Relaxed structures from a DFT study of S on C's site at the Si core of the 30° Shockley partial in SiC (F-43m)

They can include metastable forms and reference structures, such as a clean host or a free molecule. Learned potentials proposed many of the starting structures, and made any amorphous part.

The defect in the dipole's cell (C287SSi288), relaxed in r2SCAN:
576
Lattice="16.4965 -15.1155 0.7512 15.6266 15.1155 -0.6638 0 0 12.3218" pbc="T T T"
C 9.617 7.211 -0.258
Si 20.336 5.352 -0.17
C 20.32 7.229 -0.174
Si 11.414 7.841 -0.18
Si 22.09 7.862 -0.228
C 11.431 9.741 -0.155
Si 13.272 2.822 -0.092
C 13.223 4.709 -0.141
C 18.57 4.717 -0.129
Si 15.004 5.335 -0.123
C 14.989 7.223 -0.13
Si 16.768 7.85 -0.128
C 16.774 9.737 -0.101
Si 13.232 10.362 -0.098
Si 18.551 10.362 -0.121
C 18.574 12.247 -0.068
Si 11.668 0.297 0.041
C 13.294 12.257 -0.016
Si 15.088 12.898 -0.007
C 9.975 -0.365 0.116
Si 9.989 -2.253 0.23
Si 20.605 -2.186 0.186
C 22.522 -5.338 0.319
Si 8.253 -4.815 0.367
Si 24.316 -4.7 0.405
C 8.274 -2.996 0.362
C 24.327 -2.764 0.351
C 6.463 -5.391 0.454
Si 4.711 -2.234 0.55
Si 26.167 -2.167 0.677
C 4.738 -0.338 0.661
Si 3.054 0.319 0.747
C 31.693 -0.32 0.85
Si 29.943 0.323 0.907
C 3.239 2.21 0.916
C 26.312 -0.282 0.956
Si 5.062 2.819 0.977
Si 26.524 2.902 1.14
C 5.1 4.711 1.061
C 26.545 4.769 1.17
Si 6.906 5.314 1.192
C 7.37 -0.504 1.26
C 8.787 2.141 1.32
C 24.752 2.351 1.252
C 10.529 4.694 1.334
Si 22.992 5.392 1.284
C 22.983 7.257 1.294
Si 8.709 7.863 1.25
Si 10.567 2.803 1.387
Si 21.26 2.86 1.396
C 15.902 4.712 1.424
C 21.232 4.738 1.36
Si 12.315 5.329 1.385
Si 17.674 5.342 1.412
C 12.309 7.222 1.371
C 17.658 7.225 1.406
Si 14.096 7.848 1.408
Si 19.431 7.854 1.378
C 14.112 9.74 1.44
C 19.432 9.733 1.4
C 23.087 -0.302 1.481
Si 19.585 0.328 1.542
C 14.178 2.194 1.47
C 19.509 2.211 1.456
Si 15.946 2.827 1.469
Si 15.898 10.368 1.452
C 15.945 12.259 1.517
Si 17.73 12.895 1.501
C 12.523 -0.328 1.619
C 17.836 -0.315 1.576
Si 9.003 0.266 1.573
Si 14.275 0.309 1.58
Si 24.73 0.535 1.59
C 14.406 -12.899 1.696
Si 16.191 -12.269 1.675
C 16.233 -10.38 1.733
Si 18.02 -9.753 1.745
Si 16.215 -4.718 1.739
C 16.165 -2.834 1.685
Si 12.606 -2.21 1.706
Si 17.926 -2.199 1.681
Si 12.692 -9.733 1.781
C 12.69 -7.855 1.798
C 18.032 -7.864 1.767
Si 14.464 -7.229 1.767
Si 19.818 -7.239 1.802
C 14.444 -5.348 1.754
C 19.809 -5.347 1.781
Si 10.887 -4.734 1.817
Si 21.59 -4.714 1.831
C 10.853 -2.854 1.781
C 21.552 -2.823 1.752
Si 7.362 -2.304 1.842
Si 23.325 -2.153 1.804
C 23.418 -7.891 1.921
Si 9.135 -7.245 1.897
C 9.124 -5.379 1.91
C 25.223 -5.335 1.97
Si 5.578 -4.763 2.01
C 5.592 -2.892 2.039
Si 27.028 -4.731 2.12
Si 5.802 0.273 2.116
C 27.073 -2.834 2.201
Si 28.895 -2.214 2.274
C 2.196 -0.326 2.281
Si 0.451 0.317 2.332
C 29.034 -0.32 2.421
Si 27.301 0.328 2.513
C 5.992 2.152 2.507
C 27.379 2.227 2.647
Si 25.66 5.39 2.732
Si 7.821 2.741 2.784
Si 23.885 2.954 2.82
C 7.816 4.661 2.769
C 23.875 4.803 2.812
Si 9.612 5.314 2.845
C 9.612 7.224 2.814
C 22.156 2.234 2.93
C 13.221 4.705 2.94
Si 20.337 5.358 2.908
C 20.322 7.236 2.906
Si 11.408 7.848 2.897
Si 22.093 7.87 2.851
C 11.423 9.75 2.921
Si 22.208 0.344 3.025
C 11.484 2.179 2.968
C 16.85 2.201 3.018
Si 13.266 2.816 2.991
Si 18.611 2.837 2.991
C 18.571 4.72 2.95
Si 15.003 5.334 2.958
C 14.99 7.222 2.95
Si 16.771 7.85 2.953
C 16.781 9.74 2.979
Si 13.222 10.368 2.98
Si 18.562 10.367 2.959
C 18.607 12.258 3.011
C 15.185 -0.321 3.124
C 20.476 -0.307 3.104
Si 11.586 0.299 3.134
Si 16.935 0.315 3.102
C 13.266 12.262 3.054
Si 15.067 12.897 3.069
C 17.063 -12.903 3.204
Si 18.861 -12.274 3.215
C 13.506 -2.841 3.245
C 18.842 -2.83 3.241
Si 15.264 -2.206 3.213
Si 20.613 -2.196 3.248
C 9.791 -0.346 3.217
Si 13.532 -12.261 3.255
C 13.568 -10.374 3.305
C 18.907 -10.383 3.286
Si 20.705 -9.764 3.341
Si 15.349 -9.747 3.283
C 15.354 -7.86 3.303
Si 17.136 -7.234 3.303
C 11.784 -5.358 3.342
C 17.118 -5.346 3.288
Si 13.551 -4.723 3.294
Si 18.899 -4.719 3.303
Si 9.945 -2.22 3.315
C 10.031 -7.864 3.411
C 20.723 -7.866 3.357
Si 11.802 -7.233 3.351
Si 22.521 -7.244 3.433
C 22.522 -5.332 3.397
C 24.333 -2.751 3.403
C 6.456 -5.373 3.535
Si 8.218 -4.734 3.454
Si 24.318 -4.689 3.472
C 8.18 -2.818 3.454
Si 4.773 -2.243 3.626
Si 26.183 -2.185 3.74
C 4.951 -0.35 3.717
Si 3.153 0.304 3.809
C 31.66 -0.322 3.933
Si 24.771 0.532 3.948
Si 29.914 0.321 3.991
C 3.264 2.198 3.99
Si 5.077 2.808 4.05
C 26.415 -0.316 4.054
C 5.106 4.706 4.133
Si 26.535 2.906 4.221
C 24.777 2.344 4.337
C 26.55 4.772 4.251
Si 6.908 5.314 4.269
Si 8.707 7.867 4.322
C 8.753 2.122 4.418
C 10.521 4.686 4.411
C 21.229 4.741 4.438
Si 22.989 5.396 4.37
C 12.306 7.221 4.448
C 22.982 7.26 4.375
C 14.181 2.194 4.549
C 19.504 2.212 4.534
Si 10.554 2.79 4.473
Si 15.948 2.827 4.548
Si 21.253 2.865 4.468
C 15.903 4.711 4.505
Si 12.311 5.326 4.462
Si 17.674 5.341 4.493
C 17.658 7.224 4.487
Si 14.094 7.847 4.487
Si 19.431 7.852 4.459
C 14.111 9.739 4.514
C 19.43 9.73 4.485
Si 15.898 10.368 4.528
C 23.183 -0.26 4.575
Si 14.28 0.309 4.643
Si 19.57 0.328 4.622
C 15.944 12.259 4.585
Si 17.731 12.895 4.569
C 12.531 -0.331 4.667
C 17.825 -0.315 4.658
C 14.396 -12.9 4.776
Si 16.184 -12.268 4.755
C 16.229 -10.38 4.814
Si 18.017 -9.75 4.825
C 18.031 -7.862 4.846
Si 14.465 -7.229 4.849
C 14.443 -5.348 4.836
Si 16.214 -4.718 4.82
C 10.855 -2.859 4.837
C 16.16 -2.835 4.766
C 21.556 -2.812 4.817
Si 12.607 -2.213 4.774
Si 17.918 -2.198 4.753
Si 23.334 -2.128 4.827
Si 8.931 0.258 4.824
Si 12.694 -9.731 4.862
C 12.691 -7.854 4.881
Si 19.818 -7.236 4.883
C 19.81 -5.343 4.861
Si 10.888 -4.737 4.884
Si 21.592 -4.705 4.899
C 23.418 -7.889 4.998
Si 9.135 -7.247 4.958
C 9.125 -5.382 4.956
C 25.221 -5.332 5.05
Si 5.575 -4.768 5.102
Si 7.339 -2.297 5.104
Si 27.024 -4.729 5.206
C 5.58 -2.902 5.152
C 27.065 -2.834 5.292
C 2.207 -0.324 5.323
Si 28.886 -2.209 5.355
Si 0.458 0.317 5.385
Si 5.724 0.29 5.37
C 29.009 -0.314 5.522
Si 27.255 0.34 5.603
C 5.958 2.175 5.606
C 7.342 -0.492 5.684
C 27.377 2.232 5.732
C 7.811 4.666 5.849
Si 25.655 5.393 5.81
Si 7.802 2.754 5.874
Si 23.89 2.913 5.888
C 23.88 4.782 5.888
Si 9.611 5.307 5.922
C 9.615 7.216 5.887
Si 22.091 7.862 5.933
C 11.501 2.182 6.045
C 22.147 2.252 5.998
C 13.224 4.709 6.019
C 18.57 4.717 6.033
Si 15.004 5.335 6.038
Si 20.337 5.352 5.99
C 14.989 7.223 6.03
C 20.321 7.229 5.988
Si 11.411 7.846 5.976
Si 16.768 7.849 6.033
C 11.427 9.747 6
Si 18.551 10.362 6.039
Si 22.222 0.386 6.057
C 16.849 2.199 6.101
Si 13.273 2.822 6.069
Si 18.611 2.833 6.073
C 16.774 9.737 6.059
Si 13.229 10.364 6.056
C 18.574 12.247 6.092
C 13.286 12.26 6.121
Si 15.084 12.898 6.142
C 15.171 -0.32 6.208
C 20.485 -0.298 6.16
Si 11.669 0.297 6.202
Si 16.929 0.313 6.185
C 17.066 -12.904 6.277
Si 13.53 -12.262 6.337
Si 18.864 -12.275 6.289
C 13.497 -2.837 6.327
C 18.83 -2.83 6.313
Si 15.26 -2.205 6.295
Si 20.584 -2.184 6.291
C 9.975 -0.365 6.277
C 13.567 -10.375 6.386
C 18.908 -10.385 6.36
Si 20.707 -9.77 6.417
Si 15.348 -9.747 6.364
C 15.355 -7.861 6.384
C 20.722 -7.87 6.436
Si 11.798 -7.229 6.432
Si 17.136 -7.234 6.383
C 11.776 -5.351 6.424
C 17.117 -5.347 6.368
Si 13.547 -4.72 6.376
Si 18.896 -4.722 6.38
Si 9.99 -2.253 6.391
C 10.022 -7.851 6.491
Si 22.517 -7.253 6.51
C 22.517 -5.335 6.477
Si 8.254 -4.815 6.529
Si 24.309 -4.692 6.543
C 8.274 -2.996 6.523
C 24.316 -2.756 6.461
C 6.464 -5.391 6.615
Si 4.711 -2.235 6.71
Si 26.16 -2.167 6.816
C 4.738 -0.339 6.821
Si 3.053 0.318 6.907
C 31.69 -0.32 7.007
C 26.308 -0.283 7.121
Si 29.941 0.324 7.055
C 3.238 2.209 7.077
Si 5.061 2.816 7.138
C 5.098 4.708 7.221
Si 26.522 2.904 7.293
C 26.544 4.77 7.329
Si 6.904 5.305 7.35
C 7.37 -0.504 7.421
C 24.749 2.349 7.415
Si 22.992 5.392 7.445
Si 8.713 7.831 7.4
C 8.786 2.141 7.48
Si 10.567 2.803 7.545
C 10.528 4.694 7.49
C 21.233 4.736 7.522
Si 12.314 5.33 7.543
C 12.308 7.223 7.528
C 22.983 7.257 7.456
Si 19.431 7.853 7.539
Si 23.127 -2.045 7.64
C 23.056 -0.234 7.612
C 14.179 2.194 7.632
C 19.511 2.209 7.617
Si 15.947 2.827 7.63
Si 21.26 2.857 7.553
C 15.902 4.712 7.585
Si 17.674 5.341 7.574
C 17.658 7.225 7.567
Si 14.095 7.849 7.567
C 14.111 9.742 7.596
C 19.432 9.732 7.561
Si 15.898 10.369 7.611
C 17.838 -0.316 7.737
Si 9.003 0.266 7.734
Si 14.276 0.309 7.742
Si 19.586 0.327 7.696
Si 24.732 0.534 7.747
C 15.943 12.26 7.672
Si 17.729 12.895 7.659
Si 16.19 -12.269 7.834
C 16.166 -2.835 7.847
Si 17.927 -2.199 7.838
C 12.524 -0.327 7.78
C 14.405 -12.899 7.854
C 16.232 -10.381 7.893
Si 18.018 -9.755 7.905
Si 12.691 -9.732 7.941
C 18.029 -7.866 7.927
Si 14.464 -7.229 7.928
C 19.804 -5.351 7.94
C 14.444 -5.348 7.915
Si 16.216 -4.718 7.899
C 10.854 -2.854 7.943
C 21.494 -2.828 7.881
Si 12.608 -2.21 7.868
C 12.69 -7.855 7.959
Si 19.814 -7.243 7.96
Si 10.888 -4.734 7.978
Si 21.578 -4.722 7.975
Si 7.361 -2.305 8.003
C 23.414 -7.9 8.077
Si 9.135 -7.245 8.058
C 9.124 -5.379 8.072
C 25.234 -5.358 8.113
Si 5.577 -4.763 8.171
C 5.592 -2.893 8.2
Si 27.04 -4.738 8.282
Si 5.801 0.272 8.277
C 27.103 -2.83 8.354
Si 28.932 -2.211 8.417
C 2.194 -0.326 8.44
Si 0.45 0.317 8.49
C 29.043 -0.316 8.577
Si 27.319 0.352 8.652
C 5.991 2.15 8.668
C 27.382 2.238 8.803
Si 7.82 2.737 8.945
C 7.816 4.657 8.931
Si 25.661 5.39 8.893
Si 23.886 2.954 8.982
C 23.876 4.802 8.975
Si 9.615 5.303 9.006
C 9.616 7.213 8.976
Si 22.093 7.869 9.013
C 11.483 2.18 9.129
C 22.157 2.235 9.097
C 13.22 4.705 9.1
C 18.572 4.718 9.112
Si 15.003 5.334 9.119
Si 20.338 5.354 9.07
C 14.988 7.224 9.11
C 20.323 7.233 9.068
Si 11.412 7.839 9.058
Si 16.77 7.851 9.113
C 11.428 9.746 9.083
C 16.78 9.741 9.139
Si 13.231 10.367 9.141
Si 18.561 10.367 9.119
Si 22.201 0.352 9.193
C 16.853 2.199 9.18
Si 13.266 2.816 9.151
Si 18.613 2.834 9.154
C 13.279 12.264 9.215
C 18.605 12.259 9.171
Si 15.078 12.897 9.229
C 15.188 -0.321 9.286
C 20.478 -0.307 9.268
Si 11.586 0.299 9.295
Si 16.939 0.314 9.265
C 17.061 -12.904 9.364
Si 13.537 -12.257 9.413
Si 18.859 -12.276 9.376
C 18.904 -10.387 9.446
Si 15.35 -9.745 9.443
C 17.12 -5.346 9.449
C 13.509 -2.841 9.407
C 18.846 -2.831 9.405
Si 15.268 -2.206 9.376
Si 20.608 -2.189 9.413
C 9.791 -0.346 9.378
C 13.569 -10.372 9.465
Si 20.7 -9.775 9.502
C 15.355 -7.859 9.464
C 20.714 -7.877 9.518
Si 11.803 -7.233 9.512
Si 17.136 -7.234 9.464
C 11.785 -5.358 9.503
Si 13.552 -4.723 9.456
Si 18.901 -4.72 9.465
S 24.35 -2.738 9.531
Si 9.945 -2.22 9.476
C 10.032 -7.865 9.572
Si 22.509 -7.282 9.594
C 22.5 -5.359 9.559
Si 8.218 -4.735 9.615
C 8.18 -2.819 9.615
C 6.456 -5.373 9.696
Si 24.322 -5.003 9.655
Si 4.772 -2.243 9.786
C 4.95 -0.351 9.878
Si 26.486 -2.106 9.953
Si 3.152 0.303 9.97
C 31.664 -0.322 10.094
Si 24.781 0.524 10.114
C 26.458 -0.28 10.221
Si 29.922 0.325 10.153
C 3.262 2.196 10.151
Si 5.075 2.805 10.211
C 5.104 4.702 10.294
Si 26.54 2.908 10.383
C 26.551 4.772 10.412
Si 6.906 5.303 10.434
C 24.783 2.336 10.497
Si 22.99 5.395 10.533
C 22.982 7.259 10.536
Si 8.716 7.825 10.501
C 8.752 2.121 10.58
Si 10.553 2.789 10.635
Si 21.256 2.86 10.639
C 10.52 4.684 10.576
C 21.231 4.737 10.602
Si 12.311 5.324 10.624
C 12.306 7.219 10.611
C 17.657 7.224 10.648
Si 14.094 7.847 10.649
Si 19.43 7.852 10.62
C 19.429 9.73 10.645
C 14.181 2.194 10.709
C 19.508 2.209 10.698
Si 15.948 2.827 10.709
C 15.903 4.711 10.665
Si 17.674 5.341 10.653
C 14.112 9.74 10.677
Si 15.899 10.368 10.69
Si 17.732 12.896 10.733
C 12.531 -0.33 10.828
C 17.831 -0.316 10.822
C 23.186 -0.251 10.758
Si 14.28 0.309 10.803
Si 19.576 0.326 10.794
C 15.945 12.26 10.75
C 14.397 -12.898 10.937
Si 16.185 -12.267 10.916
C 16.166 -2.834 10.93
Si 12.608 -2.213 10.934
Si 17.928 -2.199 10.922
C 16.23 -10.379 10.975
Si 18.017 -9.751 10.986
Si 12.695 -9.73 11.023
C 12.692 -7.853 11.042
C 18.03 -7.862 11.008
Si 14.466 -7.228 11.01
Si 19.816 -7.24 11.047
C 14.445 -5.347 10.998
C 19.812 -5.344 11.024
Si 10.889 -4.737 11.045
Si 16.216 -4.718 10.982
C 10.855 -2.859 10.998
C 21.548 -2.816 11
Si 8.93 0.258 10.985
Si 9.135 -7.247 11.119
C 9.125 -5.383 11.117
Si 21.592 -4.716 11.078
C 23.416 -7.902 11.164
C 25.238 -5.37 11.24
Si 23.236 -2.057 11.239
Si 5.574 -4.768 11.263
C 5.579 -2.902 11.313
Si 7.338 -2.298 11.265
Si 27.046 -4.747 11.374
C 27.122 -2.845 11.492
Si 28.937 -2.207 11.54
C 2.207 -0.324 11.485
Si 0.459 0.317 11.549
Si 5.724 0.289 11.531
C 29.024 -0.312 11.689
C 7.342 -0.492 11.845
Si 27.278 0.36 11.789
C 5.958 2.175 11.768
C 27.384 2.241 11.897
Si 7.802 2.753 12.037
C 7.811 4.664 12.014
C 23.881 4.78 12.048
Si 25.656 5.392 11.973
Si 23.894 2.911 12.051
Si 9.612 5.304 12.092
C 11.5 2.181 12.207
C 22.153 2.243 12.172
Si 18.61 2.834 12.235
C 20.494 -0.3 12.334
Si 16.929 0.313 12.347
Si 22.236 0.374 12.273
C 16.849 2.199 12.261
C 17.066 -12.903 12.439
C 15.171 -0.32 12.369
Si 13.536 -12.257 12.501
Si 18.864 -12.275 12.451
C 13.57 -10.372 12.548
C 18.908 -10.384 12.521
Si 15.35 -9.745 12.526
C 15.356 -7.86 12.545
Si 17.137 -7.233 12.545
C 17.12 -5.346 12.53
Si 13.547 -4.72 12.536
Si 18.899 -4.722 12.547
C 13.497 -2.837 12.487
C 18.844 -2.831 12.486
Si 15.261 -2.205 12.456
Si 20.708 -9.77 12.579
C 20.723 -7.871 12.597
Si 11.798 -7.229 12.593
C 11.776 -5.351 12.585
C 10.023 -7.852 12.652
Si 22.518 -7.255 12.678
